With ωB97X-D3(BJ), we obtain for the reactant complex of the gas-phase ligand exchange Ta((CH3)3CN)(N(CH3)2)3 + SiH2Cl2 → TaH((CH3)3CN)(N(CH3)2)2 + SiHCl2N(CH3)2 (singlet) an entropy at 298 K and 1 bar relative to the separated reactants of -196.3 J/(mol K), a Ta-Cl distance (additional bond between the two reactants) of 2.82 Å, a Ta-Cl Mayer bond order (additional bond between the two reactants) of 0.33 and a total Hirshfeld charge on the first reactant's atoms of 0.20 e.
Calculations on gaseous Sn(iPr)(NMe2)3 (name: tris(dimethylamido)(isopropyl)tin) with G0W0@ωB97X-D3(BJ)//ωB97X-D3(BJ) (remark: not checked against measurements) yield a binding energy of occupied level 14 (counted from the highest, with levels of like energy grouped) of 15.0 eV, a binding energy of occupied level 15 (counted from the highest, with levels of like energy grouped) of 15.5 eV, a binding energy of occupied level 16 (counted from the highest, with levels of like energy grouped) of 15.8 eV, a binding energy of occupied level 17 (counted from the highest, with levels of like energy grouped) of 16.8 eV, a binding energy of occupied level 18 (counted from the highest, with levels of like energy grouped) of 19.2 eV and a binding energy of occupied level 19 (counted from the highest, with levels of like energy grouped) of 19.6 eV.
Calculations on an In atom (with a share of the trapped electrons; neighbours O at 2.13, 2.22, 2.29 and 2.34 Å; nearest metal Zn at 2.55 Å; 1.93 Å from the defect) at an O vacancy with one H 4.0 Å away (charge -1; as H on metal; the missing O was bonded to 4 Zn; the metals nearest to the vacant site are In at 1.9 Å, Zn at 2.0 Å, Zn at 2.0 Å, Zn at 2.0 Å and In at 3.2 Å) in a-InZnO (In:Zn = 1:5) with HSE06 ΔSCF on r2SCAN geometries (remark: not checked against measurements; a learned potential made the glass; it may ionize in a larger cell; metals trap two of the electrons, and in HSE06 such forms are almost never as stable as charge +1; without the cell's charged background, about 0.2 eV higher per unit of positive charge) yield a core-level In 3d binding-energy shift (relative to its element's mean in the defect-free film) of -0.54 eV.
Calculations on a N substitutional on O complexed with a Mg substitutional on Hf in ferroelectric orthorhombic hafnium oxide (charge +3, at a 3-fold site of O, C1 symmetry) with HSE06 at r2SCAN's lattice yield a mean distance from N to 2 O neighbours (for the defect's N) of 1.245 Å.
Calculations on a Li substitutional on Ga complexed with a F substitutional on N in alpha-gallium nitride (charge +1, spin 1/2, about Cs symmetry, nucleus: N with 3 Ga at 1.94 to 1.95 Å and 1 Li at 2.37 Å, with the most spin) with PBEsol on HSE06 geometries yield an isotropic ¹⁴N hyperfine coupling a of 14.8 MHz, an axial ¹⁴N hyperfine coupling b (A∥ = a + 2b) of 22.3 MHz, a quadrupole coupling eQVzz/h of ¹⁴N of 1.81 MHz and a net spin on the atom (in its Voronoi cell) of 0.486 electrons.
Calculations on randomly distributed Ni_Al substitutional defects in cubic scandium trialuminide [#221] (2.9 per 100 lattice sites, or 4% of the Al sites) with r2SCAN on PBEsol geometries yield a density of states at the Fermi level of 0.31 states/(eV atom).
With HSE06 on r2SCAN geometries, we obtain for a Zn atom (bonded to 4 O; 3.70 Å from the defect) at interstitial H (charge -1; as H on metal; nearest metals Zn at 1.6 Å, Zn at 1.7 Å, In at 3.3 Å, Zn at 3.5 Å and In at 3.6 Å) in amorphous In-Zn oxide (In:Zn = 1:1) (remark: such values missed their lab check; a learned potential made the glass; usually not the lowest form at this charge) a quadrupole coupling C_Q of ⁶⁷Zn of -26.6 MHz.
With r2SCAN+rVV10, we obtain for a Cl atom (in Cl5Si2; bonded to Si; accepting an H bond from O; one of 4 alike) of the adsorbed product of the step O-H* + Si2Cl6 → O-Si(SiCl3)Cl2* + HCl (SiCl3 = trichlorosilyl) on hydroxylated hexagonal La2O3(0001), with 10.0 OH per nm² (coverage 0.83 per nm²) (remark: one of several forms of this termination; the surface is metastable, as it has a lower form; the product may have lower forms) a bond length Cl-Si of 2.14 Å, a hydrogen-bond length from H to its acceptor (accepted from O) of 2.33 Å and a height above the adsorbate-free surface's top heavy atom of 2.2 Å.